DFT results

SiSn(100) surface (C2, monoclinic), H-passivated thin film, t = 8.5 Å by HSE06 -> IP 5.28 eV
In4P3As(11-20) surface (R3m, rhombohedral), 10.5-Å-thick slab by r²SCAN+D4 -> IP 5.31 eV
VNb3N4(11-20) surface (P3m1, trigonal), 4.7-Å-thick slab by HSE06 -> IP 3.70 eV
CaBaAs2(11-20) surface (P-6m2, hexagonal), 14.2-Å-thick slab by HISS+SOC -> IP 3.02 eV
Tl2CaI4(100) surface (C2/m, monoclinic), 6.5-Å-thick slab by TM -> IP 5.81 eV
RhCsSe2(11-20) surface (P-3m1, trigonal), 9.7-Å-thick slab by r²SCAN+D3(BJ)-ATM -> IP 3.08 eV
KGeTe3 (P-1), (001) surface, 6.5 Å film by LDA -> IP 3.93 eV
MoW4S6Te4, P_S center (site 2 of 6) in a sheet, substituted fraction x = 1/18 by HISS (remark: doubtful) -> IP 5.28 eV
BiSb2GaTe6 (Cm), sheet, 3 layers by BEEF-vdW -> IP 4.98 eV
alpha-YSF (P4/nmm), (100) surface, 9.3 Å film by r²SCAN -> IP 5.73 eV
CdZn4Se2Te3 (Cm), (010) surface, 4.2 Å film by HISS -> IP 6.37 eV
CuTlSe (P4/nmm, tetragonal), 2D slab, number of layers: 1 by r²SCAN+rVV10 -> IP 3.31 eV
Ga2TeS, Zn_Ga center (next to 1 Ga, 1 S and 2 Te) in a sheet, substituted fraction x = 1/16 by r²SCAN (remark: doubtful) -> IP 5.58 eV
Cu2CrSe4, sheet by HSE06 -> IP 5.45 eV
ThNF (R-3m), (10-10) surface, 6.9 Å film by PBEsol -> IP 4.10 eV
Bi5SbSe3Te6, neutral Se_Te center (site 4 of 6) in a sheet, 30-atom simulation cell by HSE06 (remark: doubtful) -> IP 5.82 eV